Simulation summary

Zn3TeS2 in Cc by r²SCAN => maximum polar LO phonon wavenumber 330 1/cm
Mg2Al2Te2Se3 in P-3m1 by r2SCAN+rVV10 => vibrational free energy F_vib at T = 50 K 32 meV/atom, vibrational free energy F_vib at T = 100 K 28 meV/atom, vibrational free energy F_vib at T = 200 K 7 meV/atom, vibrational free energy F_vib at T = 298 K -24 meV/atom, vibrational free energy F_vib at T = 600 K -161 meV/atom, vibrational free energy F_vib at T = 1000 K -402 meV/atom